Computed values

1. monoclinic hafnium dioxide (P21/c), vacancy on the O sublattice (VO), O site, CN = 3 (Hf), d_avg = 2.08 Å, M = 1 μB (q = +1), 0 μB (q = 0), metastable at q = 0: DD-r2SCAN configuration-coordinate difference ΔQ between the q = +1 and q = 0 equilibrium geometries 3.40 amu^½ Å, maximum displacement of any atom between the q = +1 and q = 0 geometries 0.17 Å
2. low quartz (silicon dioxide), Cu substitutional on Si (CuSi), total magnetic moment 3 μB for q = 0 and 2 μB for q = -1: hybrid DFT (HSE06) configuration-coordinate difference ΔQ between the q = 0 and q = -1 equilibrium geometries 2.97 amu^½ Å, maximum displacement of any atom between the q = 0 and q = -1 geometries 0.22 Å
3. β-silicon nitride, vacancy on the Si sublattice (VSi), total magnetic moment 1 μB for q = -3 and 0 μB for q = -4: DD-r2SCAN (remark: an unsure charge correction) configuration-coordinate difference ΔQ between the q = -3 and q = -4 equilibrium geometries 1.19 amu^½ Å, maximum displacement of any atom between the q = -3 and q = -4 geometries 0.14 Å
4. silicon-I, Hf interstitial (Hf_i), total magnetic moment 3 μB for q = +1 and 2 μB for q = 0: DFT (r2SCAN) (remark: the spin is unsure) configuration-coordinate difference ΔQ between the q = +1 and q = 0 equilibrium geometries 0.71 amu^½ Å, maximum displacement of any atom between the q = +1 and q = 0 geometries 0.04 Å